Calculated properties

SiGeO4 in #30 by LDA (remark: doubtful: it includes the strain energy of another functional's geometry) => enthalpy of mixing ΔH_mix from the Pbcn end members GeO2 and SiO2 22.85 meV/atom